First-principles data

Formula; Space group; Case; Functional; Remark; Result
amorphous Ga-Zn-O with Ga:Zn = 5:1; -; "O atom (bonded to 1 Ga and 2 Zn; 3.96 Å from the defect) at interstitial H (charge -1; as H on metal; nearest metals Ga at 1.5 Å, Ga at 2.4 Å, Ga at 2.6 Å, Ga at 3.0 Å and Ga at 3.1 Å)"; r²SCAN; "such values missed their lab check; a learned potential made the glass; usually not the lowest form at this charge"; "¹⁷O NMR quadrupolar coupling parameter C_Q 4.78 MHz; ηQ 0.59"
an extra Sr atom in amorphous sp²-bonded BN; -; Fermi level at mid-gap; r²SCAN; "not checked against measurements; the glass is a bond-switching model"; thermodynamically stable charge state 2 e
hcp Ru(0001) / L12 Zr3Al(111) junction; -; stack given from the bottom upwards, 16:3 matched surface cells, coherency strain up to 0.4%, azimuthal misorientation 30° between successive crystals' close-packed rows; r2SCAN + Landauer transport; "this method missed its lab check on sharp joins of pure metals; an idealized interface"; "RA 1.72 fΩ m²; average reflection probability R for electrons incident from the lower Ru side 80.4 %; average electron reflection probability on incidence from the upper Zr3Al 33.3 %; Landauer–Büttiker conductance per unit area 0.3311 ×10¹⁵ S/m²"
amorphous In-Ga oxide (In:Ga = 1:5); -; "Ga atom (bonded to 5 O; to 4 O without the defect; 3.03 Å from the defect) at an O vacancy holding one H (charge +1; as H on metal; the missing O was bonded to 1 In and 2 Ga; nearest metals Ga at 1.8 Å, In at 2.3 Å, Ga at 3.0 Å, Ga at 3.6 Å and Ga at 3.7 Å)"; r²SCAN; "such values missed their lab check; a learned potential made the glass; includes a lasting rearrangement of the glass"; "C_Q(⁷¹Ga) -25.9 MHz; ηQ 0.48"
amorphous Ga-Zn-O with Ga:Zn = 1:5; -; "Zn atom (bonded to 4 O; 3.90 Å from the defect) at an O vacancy holding one H (charge +1; as H on metal; the missing O was bonded to 1 Ga and 3 Zn; nearest metals Zn at 1.9 Å, Ga at 2.0 Å, Zn at 2.0 Å, Zn at 2.4 Å and Zn at 3.1 Å)"; HSE06 on r2SCAN geometries; "such values missed their lab check; a learned potential made the glass"; nuclear quadrupole coupling constant C_Q of ⁶⁷Zn 21.7 MHz
interstitial H in amorphous In-W-O with an In/W atomic ratio of 14/1; -; charge: -1, H–In bonds: 1.72 Å and 2.43 Å, nearest O to H: 2.18 Å; r²SCAN; "a learned potential made the glass; this method's wavenumbers just missed their lab check"; "ω_max of H (harmonic) 1765 cm^-1; H Bader charge -0.30 e"
the first transition state in the aqueous cleavage of the Si-O bond of Si(OH)3-OSi(NH2)3 (a cluster model of silicon oxynitride) by HF; -; "3 further explicit waters, etchant at 1 mol/L, associative path; at this point: Si-F forms"; B3LYP-D4/C-PCM; -; "Si-O bond distance (bond to the leaving group) 1.657 angstrom; absolute value of the imaginary frequency 182 cm^-1; Si···F distance for the bond being formed 2.258 angstrom; bond angle between the attacking and departing groups 176 degrees"
hydroxylated (-111) surface of monoclinic HfO2, bearing 2.3 terminal and 2.3 bridging OH groups per square nanometre; -; "reaction O-H* + O-Sn(NMe2)3* → (O)2Sn(NMe2)2* + HNMe2 (later ligand exchange; following O-H* + Sn(NMe2)4 → O-Sn(NMe2)3* + HNMe2; the grafted Sn is bonded to two O of the surface), surface supercell of 1.31 nm²"; RPBE//r2SCAN+rVV10; "r2SCAN+rVV10 missed its lab check on barriers; other bonds change too"; overall activation energy, largest rise from any state to a later one, with desorption included 1.14 eV
Al(CH3)2Cl* dissociation to Al(CH3)2* and Cl* on the Al/Sc-terminated Al3Sc(111) surface at a preadsorbed CH3 coverage of 8.6 nm⁻²; -; A = 1.16 nm²; optB88-vdW//rev-vdW-DF2; the same calculation in rev-vdW-DF2 missed its lab check on clean surfaces' barriers; "activation energy (Ea) relative to the adsorbed reactant state 1.45 eV; transition-state energy relative to the gas-phase reactant 0.64 eV"
the reactant complex of the gas-phase protolysis RhF6 + CH3C(O)OH → Rh(CH3C(O)O)F5 + HF; -; quartet; PW6B95-D3(BJ)//ωB97X-D3(BJ); not checked against measurements; enthalpy relative to the separated reactants at 298 K -106.3 kJ mol⁻¹
α-Al2O3; R-3c; Hf on Al's site next to Mg on Al's site, charge -1, spin 1/2, about C3 symmetry, nucleus: O with 3 Al at 1.83 to 1.96 Å and 1 Hf at 2.05 Å, 2.05 Å from the atom with the most spin, mean of 3 alike; r2SCAN on HSE06 geometries; -; "quadrupolar coupling constant χ of oxygen-17 2.62 MHz; net unpaired spin inside the atomic Voronoi polyhedron 0.046 electrons"
In-Ga-Zn oxide (amorphous, 3:2:1 metal atomic ratio); -; "In atom (bonded to 4 O and 1 H; to 6 O without the defect; 1.94 Å from the defect) at an O vacancy holding two H (charge +2; as one H on metal and a hydroxyl; the missing O was bonded to 2 In and 1 Ga; nearest metals In at 2.0 Å, In at 2.1 Å, Ga at 2.8 Å, Ga at 3.0 Å and Ga at 3.4 Å)"; HSE06 on r2SCAN geometries; "such values missed their lab check, which had only other elements; a learned potential made the glass"; C_Q(¹¹⁵In) 367 MHz
hydroxyl-terminated hexagonal La2O3(0001) with a surface OH density of 10.0 nm⁻²; -; reaction O-H* + TaCl5 → O-TaCl4* + HCl (first ligand exchange), surface supercell of 1.20 nm²; rev-vdW-DF2//r2SCAN+rVV10; "r2SCAN+rVV10 missed its lab check on barriers; a higher saddle may lie on the way; the saddle covers only a later part of the step; the saddle may be that of another motion"; ETS relative to separated reactants -2.22 eV
reaction Al(N(CH3)2)2(Cp)* → Al(N(CH3)2)(Cp)* + N(CH3)2* on Al/Cu-terminated η2-CuAl(001) (axes b < c < a); -; -; r2SCAN+rVV10//rev-vdW-DF2; "this method puts whole depositions too far uphill; an adsorbate's ring lies on the surface, and has nearly left its metal"; reaction energy at infinite separation of the adsorbed species 0.41 eV
O migration along the fcc Au Σ11 (113)[1-10] symmetric tilt GB; -; -; r²SCAN; this method missed its lab check; "substitutional oxygen energy relative to the most stable oxygen state there 0.31 eV; energy of interstitial O above the most favourable O configuration there 0.00 eV"
SiMe3(NMe2) adsorbed on a free monolayer of MoSe2; -; coverage 0.66 per nm², intact; r2SCAN+rVV10; -; "net charge of the adsorbed species by Bader partitioning -0.01 e; shift in the local vacuum level above the surface upon adsorption -0.19 eV"